Calculated properties

r²SCAN run on N6 Ta5 in P63/mcm, no. 193, interstitial gold (Au_i) diffusion finished: Bader charge of Au (at the transition state) = 0.19 e, magnetic moment of Au (at the transition state) = 0 μB, relaxation volume (at the transition state) = 25.0 Å³, shortest Au-N distance (at the transition state) = 1.91 Å
r²SCAN run on gallium(III) nitride (GaN), gold at an interstitial site, charge +1, atom: Au with 2 N at 1.97 to 2.04 Å and 4 Ga at 2.26 to 2.73 Å, part of the defect finished: Bader charge of Au (ground state) = 0.05 e